{"compound": "Cd3PbTe4", "space_group": "Pmm2, No. 25", "system": "in the unit cell of Cd3HgTe4", "method": "HSE06 hybrid DFT", "avg. NN distance rNN [Å]": 2.808, "mean bond length between the Pb site and its 4 nearest neighbours [Å]": 3.054}